Computed values

* BaSrCu2 (space group Pmmn), element: Ga: r2SCAN meta-GGA mean binding energy of gallium atoms occupying interstitial voids 0.760 eV/atom, volumetric swelling on gallium uptake 12.7 %, moles of Ga atoms taken up per mole of host formula units 1, energy above competing phases after full Ga insertion 77 meV atom⁻¹